Simulation summary

Ir$_2$Fe$_5$CrN$_2$ (space group I4/mmm) by DFT-HSE06 (remark: doubtful) => net magnetization 1.43 μ_B/atom
Al$_2$CdSeTe$_3$ (space group P1), using the ZnAl$_2$SeTe$_3$ cell parameters by DFT-PBEsol (remark: without LO-TO splitting) => highest Γ-point phonon frequency 362 1/cm
Sn$_3$GeO$_8$ (space group P-4m2), pressurized to 2.5 GPa by DFT-r2SCAN => minimum optical phonon frequency ω$_{min}$ at the Γ point (imaginary modes negative) 52.53 1/cm, direction-averaged optical dielectric constant 3.756, long-wavelength refractive index n$_∞$ averaged over polarisation directions 1.938, double refraction (n$_e$ − n$_o$) 0.021
VTa$_2$MoC$_2$ (space group Pm) by PET-OMAD-S (machine-learned potential) => minimum optical phonon frequency ω$_{min}$ at the Γ point (imaginary modes negative) 126.8 1/cm
SnCa$_2$GeSe$_4$ (space group P2/m), ε$_{biax}$ = -1.5% in the (001) plane by DFT-PBEsol => calculated E$_{gap}$ 0.92 eV
HfZnCu$_2$S$_4$ (space group I-42m), ε$_{biax}$ = -0.8% in the (001) plane by DFT-r2SCAN => perpendicular strain ε$_⊥$ along the (001) normal 1.113 %
MgBa$_2$H$_6$ (space group P-3m1) by revTPSS => E$_{form}$ -0.59 eV/atom
Ga3AlP2Sb2 (space group Cmm2) by DFT-PBEsol => V/N 24.2 A^3/atom
Zr$_4$As$_3$PTe$_2$Se$_2$ (space group P1) by MACE-MPA-0 (machine-learned potential) => V/N 21.8 A^3/atom
AlScN$_2$ (space group Pmmn) by PET-OMAD-S (machine-learned potential) => V/N 9.8 A^3/atom
AlCuMo (space group P4/nmm) by DFT-r2SCAN => ρ$_{calc}$ 7.360 g cm⁻³, ⟨d$_{NN}$⟩ 2.574 Å, cell length a 3.137 Å, c lattice constant 8.551 Å, ⟨d$_{NN}$⟩ (Mo site, 14-fold coordination) 2.843 Å
GaIn$_5$Te$_4$ (space group C2/m) by DFT-r2SCAN => V/N 30.0 A^3/atom
Hf3Te2 (space group I4/mmm) by r2SCAN+D3(BJ) => V/N 24.7 A^3/atom
MoN$_2$ (molybdenum dinitride) (space group P6$_3$/mmc), under uniaxial strain of -2.4% in the [11-20] direction by DFT-PBEsol => elastic strain energy 8.481 meV/atom, uniaxial stress (+ tensile, − compressive) -12.19 GPa
AlIn$_4$As$_3$Sb$_2$ (space group R3m), ε$_{biax}$ = +0.75% in the (0001) plane by MACE-MPA-0 (machine-learned potential) => elastic strain energy 0.988 meV/atom, mean in-plane normal stress in the tension-positive convention 0.681 GPa
RbBrCl$_2$ (space group P6$_3$/mmc) by DFT (LDA) => V/N 41.3 A^3/atom
B2 VFe, ε$_{biax}$ = -1% in the (001) plane by DFT-PBEsol => minimum optical phonon frequency ω$_{min}$ at the Γ point (imaginary modes negative) 210.5 1/cm
Pb2SrS3 (space group P-3m1) by DD-RSH-CAM => calculated E$_{gap}$ 1.78 eV
RhLiSe$_2$ (space group R-3m) by PET-OMAD-S (machine-learned potential) => Voigt–Reuss–Hill shear modulus 24.84 GPa, Young's modulus (Voigt–Reuss–Hill average) 65.77 GPa, c$_{11}$ 130.9 GPa, c$_{12}$ 59.46 GPa, c$_{13}$ 38.68 GPa, c$_{33}$ 66.83 GPa
NbZr$_2$CN (space group C2) by DFT-HSE06 => density of states within about 0.2 eV of the Fermi energy 0.261 states/eV per atom
HgCu$_2$SiSeTe$_3$ (space group Cm), under uniaxial strain of -3.6% in the [100] direction by PET-OMAD-S (machine-learned potential) (remark: without LO-TO splitting) => highest Γ-point phonon frequency 370 1/cm
MnV$_3$Hf$_2$ (space group R-3m) by DFT-HSE06 => V/N 15.4 A^3/atom
Be$_4$PbSSe$_4$ (space group I-4m2) by DFT-HSE06 (remark: without LO-TO splitting) => highest Γ-point phonon frequency 588 1/cm
PdCuSb2 (space group P-3m1) by DFT-PBEsol => ρλ along the c-axis 12.83 10⁻¹⁶ Ω m²